First-principles data

NiAs-type TiTe in P63/mmc / PBEsol / density of states within about 0.2 eV of the Fermi level 0.657 states/eV per atom / mean Fermi velocity 2.484 10⁵ m/s
δ-NbN / PBEsol+SOC / density of states within about 0.2 eV of the Fermi level 0.457 states/eV per atom / mean Fermi velocity 8.462 10⁵ m/s
FeB-type HfSi / LDA (VWN) / density of states within about 0.2 eV of the Fermi level 0.219 states/eV per atom
GeS in P6₃/mmc / PBE / density of states within about 0.2 eV of the Fermi level 0.116 states/eV per atom / energy relative to the rocksalt structure 86.86 meV/atom
CuO in P4₂/mmc, [110], [001] shear strain component = +4.5% / PBEsol / density of states within about 0.2 eV of the Fermi level 0.545 states/eV per atom / mean Fermi velocity 3.028 10⁵ m/s / energy relative to the unstrained cell 0.107 meV/atom / shear stress 0.129 GPa
KYAl₈ in C2/m / PBE / density of states within about 0.2 eV of the Fermi level 0.285 states/eV per atom
TaVSe5 in I4mm / PW91 / density of states within about 0.2 eV of the Fermi level 0.530 states/eV per atom / spin polarisation near the Fermi level 49.63 % / largest spin moment on one atom 1.187 μB
Ta2Co in I4/mcm / PBE / density of states within about 0.2 eV of the Fermi level 0.867 states/eV per atom
TiReGe in P6̄2m, [112̄0] axis strained uniaxially by -1% / LDA (remark: doubtful: the k-mesh, or the interpolation on it, may be too coarse) / density of states within about 0.2 eV of the Fermi level 0.244 states/eV per atom
Rh₂P in Fm3̄m / LDA / density of states within about 0.2 eV of the Fermi level 0.317 states/eV per atom / mean Fermi velocity 8.615 10⁵ m/s
TiMoCo₄ in F4̄3m, under uniaxial strain of +1.5% in the [111] direction, other dimensions fixed / optB88-vdW / density of states within about 0.2 eV of the Fermi level 1.784 states/eV per atom
B₄N₃Sb in Pmm2 / PBE+D3(BJ) / density of states within about 0.2 eV of the Fermi level 0.291 states/eV per atom
MoRu₂Al in Fm3̄m / PBEsol / density of states within about 0.2 eV of the Fermi level 0.951 states/eV per atom / mean Fermi velocity 2.434 10⁵ m/s
CrW₂NbC₄ in Pmm2 / WC / density of states within about 0.2 eV of the Fermi level 0.370 states/eV per atom
W₂N in I4₁/amd / PBE+rVV10L / density of states within about 0.2 eV of the Fermi level 0.567 states/eV per atom
NbPtSe₄ in P2/m, at 8 gigapascals / optB88-vdW / density of states within about 0.2 eV of the Fermi level 0.657 states/eV per atom